First-principles data

We ran PET-OMAD-S (machine-learned potential) on MgZnO2 [P4/mmm, No. 123] ([100] axis strained uniaxially by +2%) and found that its elastic strain energy is 3.068 meV per atom and its uniaxial stress (+ tensile, − compressive) is 4.953 GPa. We ran PET-OMat-S (machine-learned potential) on SnGeTe2 [R-3m] (+2% uniaxial strain along [11-20], other dimensions held) and found that its elastic strain energy is 2.642 meV per atom and its uniaxial stress (+ tensile, − compressive) is 1.407 GPa. When LiSbTe2 [R-3m, No. 166] (biaxially strained by -3% in the (0001) plane, cell otherwise fixed) is calculated with PBE, the elastic strain energy is 14.34 meV per atom and the mean in-plane stress (negative in compression) is -2.841 GPa. We ran rigid-ion Morse (force field) on rutile germanium oxide [P4_2/mnm, No. 136] ([001] axis strained uniaxially by -2.4%) and found that its elastic strain energy is 8.429 meV per atom and its uniaxial stress (+ tensile, − compressive) is -12.20 GPa. When SnGe [Imm2, No. 44] (uniaxially strained by +3.6% along [010], zero transverse strain) is calculated with GFN1-xTB (tight binding), the elastic strain energy is 10.69 meV per atom and the uniaxial stress (+ tensile, − compressive) is 3.283 GPa. We ran GFN1-xTB (tight binding) on SiGe [Cm, No. 8] (-2% isotropic strain within the (010) plane) and found that its elastic strain energy is 8.783 meV per atom and its mean in-plane stress (negative in compression) is -3.054 GPa. When YGaAl2O6 [R32, No. 155] (biaxially strained by +3% in the (0001) plane, cell otherwise fixed) is calculated with SevenNet-l3i5 (machine-learned potential), the elastic strain energy is 26.12 meV per atom and the mean in-plane stress (negative in compression) is 12.21 GPa. When LaAlH6 [R-3m, No. 166] (+0.5% isotropic strain within the (0001) plane) is calculated with PBEsol, the elastic strain energy is 0.174 meV per atom and the mean in-plane stress (negative in compression) is 0.837 GPa.